At the DFT-r2SCAN level, a (20-25)-oriented surface of ilmenite-type VCuO<sub>3</sub> (R-3) (terminated by 2 O, with Cu beneath, from the bulk band edges) shows a CBM depth below vacuum of 5.0 eV.